{"compound": "TaMo3S6Se2", "space_group": "Pm, monoclinic", "system": "substitutional bromine on the sulfur site (BrS) (site 2 of 6), on 1 of 12 sublattice sites", "method": "LDA", "electronic density of states near the Fermi level (within about 0.4 eV) [states/eV per atom]": 0.154}
{"compound": "HfZr4C2N3", "space_group": "Cm, monoclinic", "system": "neutral missing zirconium atom (VZr) (site 1 of 4), periodic cell with 30 atoms", "method": "GGA-PBE", "electronic density of states near the Fermi level (within about 0.4 eV) [states/eV per atom]": 0.218}
{"compound": "Mg4Ag3Au", "space_group": "Im-3m, cubic", "system": "substitutional cadmium on the magnesium site (CdMg), on 1 of 16 sublattice sites", "method": "GGA-PBEsol", "remark": "doubtful", "electronic density of states near the Fermi level (within about 0.4 eV) [states/eV per atom]": 0.316}
{"compound": "Au4In3Sn", "space_group": "Pmm2, orthorhombic", "system": "substitutional silver on the gold site (AgAu) (next to 2 Au, 3 In and 4 Sn), 6.25% Ag doping", "method": "revPBE", "electronic density of states near the Fermi level (within about 0.4 eV) [states/eV per atom]": 0.342}
{"compound": "CoP3", "space_group": "Im-3", "system": "Zn substituting for Co, 25% Zn", "method": "r²SCAN", "remark": "doubtful", "electronic density of states near the Fermi level (within about 0.4 eV) [states/eV per atom]": 0.227}
{"compound": "α-Ti", "space_group": "P63/mmc, hexagonal", "system": "molybdenum at a substitutional site (MoTi), biaxial ε∥ = +1.6% on (0001), doping level 1/36", "method": "GGA-PBEsol", "electronic density of states near the Fermi level (within about 0.4 eV) [states/eV per atom]": 1.266}
{"compound": "RhCuAl4", "space_group": "I422, tetragonal", "system": "neutral aluminum-on-copper antisite (AlCu), periodic cell with 24 atoms", "method": "GGA-PBE", "electronic density of states near the Fermi level (within about 0.4 eV) [states/eV per atom]": 0.421}
{"compound": "HfTaC2", "space_group": "R-3m, rhombohedral", "system": "neutral missing hafnium atom (VHf), periodic cell with 28 atoms", "method": "GGA-PBE", "electronic density of states near the Fermi level (within about 0.4 eV) [states/eV per atom]": 0.213}
{"compound": "TaWMoS6", "space_group": "Cm", "system": "neutral W-on-S antisite (site 5 of 6), 27-atom cell", "method": "rev-vdW-DF2", "electronic density of states near the Fermi level (within about 0.4 eV) [states/eV per atom]": 0.206}
{"compound": "VSe", "space_group": "P63/mmc, hexagonal", "system": "(11-20) surface, 3.6 Å slab", "method": "r2SCAN+rVV10", "remark": "not the ground state", "electronic density of states near the Fermi level (within about 0.4 eV) [states/eV per atom]": 0.479, "spin polarisation near the Fermi level [%]": 48.15, "largest local magnetic moment (spin contribution) [Bohr magnetons]": 2.646}
{"compound": "ThCr2Si2-type BaRu2As2", "space_group": "I4/mmm, tetragonal", "system": "substitutional silicon on the arsenic site (SiAs), 10% Si doping", "method": "r²SCAN", "electronic density of states near the Fermi level (within about 0.4 eV) [states/eV per atom]": 0.350}
{"compound": "gamma-ZrH", "system": "neutral missing zirconium atom (VZr), periodic cell with 32 atoms", "method": "r²SCAN", "electronic density of states near the Fermi level (within about 0.4 eV) [states/eV per atom]": 0.512}
{"compound": "SrAlSi", "space_group": "P-6m2", "system": "Ga substituting for Si, 1 in 8", "method": "GGA-PBE", "electronic density of states near the Fermi level (within about 0.4 eV) [states/eV per atom]": 0.352}
{"compound": "C15 CaPt2", "space_group": "Fd-3m", "system": "Au substituting for Pt, 25% Au", "method": "r²SCAN", "electronic density of states near the Fermi level (within about 0.4 eV) [states/eV per atom]": 0.484}
{"compound": "TiNiSi4", "space_group": "R-3m, rhombohedral", "system": "substitutional palladium on the nickel site (PdNi), on 1 of 4 sublattice sites", "method": "GGA-PBE", "electronic density of states near the Fermi level (within about 0.4 eV) [states/eV per atom]": 0.363}
{"compound": "Ti3TaAl8", "space_group": "Cm, monoclinic", "method": "GGA-PBEsol", "electronic density of states near the Fermi level (within about 0.4 eV) [states/eV per atom]": 0.440}